Relaxed structures from a DFT study of the aqueous cleavage of the Ga-As bond of Ga(OH)2(H2O)-AsH2 (a cluster model of GaAs) by OH⁻; no further explicit waters, hydrolysis

They can include metastable forms and fragments. Learned potentials proposed many of the starting structures.

The reactants' complex (1 As, 1 Ga, 7 H and 4 O atoms, charge -1, singlet), relaxed in B3LYP-D4 in a continuum of water:
13
pbc="F F F"
O 1.676 0.368 0.419
Ga -0.074 -0.317 0.72
O 0.152 -2.032 1.48
O 1.278 2.296 -1.435
As -1.481 -0.171 -1.288
O -0.59 0.818 2.13
H 2.247 -0.316 0.037
H -0.077 -2.717 0.835
H 1.462 1.589 -0.757
H 0.385 2.084 -1.749
H -0.821 -1.378 -1.953
H -2.609 -1.018 -0.7
H -1.549 0.795 2.259

An intermediate (1 As, 1 Ga, 7 H and 4 O atoms, charge -1, singlet), relaxed in B3LYP-D4 in a continuum of water:
13
pbc="F F F"
O 0.035 1.977 -2.207
Ga 0.215 0.918 -0.718
O 1.853 0.08 -0.579
O -1.016 -0.628 -0.891
As -0.411 -2.112 1.827
O -0.389 1.907 0.717
H 0.46 1.583 -2.984
H 1.792 -0.625 0.087
H -1.958 -0.382 -0.933
H -0.894 -1.204 0.002
H -0.366 -0.78 2.588
H 1.104 -2.082 1.582
H -0.424 1.349 1.509

The products' complex (1 As, 1 Ga, 7 H and 4 O atoms, charge -1, singlet), relaxed in B3LYP-D4 in a continuum of water:
13
pbc="F F F"
O -3.039 1.101 -0.555
Ga -1.302 0.47 -0.312
O -0.98 -1.153 -1.186
O -0.255 1.782 -1.12
As 2.538 -0.13 0.167
O -1.017 0.289 1.529
H -3.694 0.452 -0.261
H -1.231 -1.902 -0.625
H -0.118 -0.029 1.702
H 0.682 1.578 -0.969
H 2.091 -0.54 1.566
H 2.315 -1.524 -0.405
H 4.01 -0.394 0.471
